DFT results

- wurtzite AlN, Ge_{Al}–Be_{Al} complex, charge -1, spin 1/2, about Cs symmetry, nucleus: N with 3 Al at 1.86 to 1.89 Å and 1 Ge at 2.00 Å, 2.0 Å from the atom with the most spin, mean of 2 alike: r2SCAN on HSE06 geometries (remark: this charge is never the stable one) CQ(¹⁴N) 1.42 MHz, Voronoi atomic spin population ρ 0.145 electrons